At the r2SCAN meta-GGA level, SiC2O6 [C222] (remark: doubtful: it includes the strain energy of another functional's geometry) shows a formation energy referenced to the P6222 phases of SiO2 and CO2 of -3.961 meV/atom.